Calculated properties

crystal	symmetry	method	volume per atom [Å3/atom]
SrCa2Ag2	P4/mbm	r²SCAN	30.6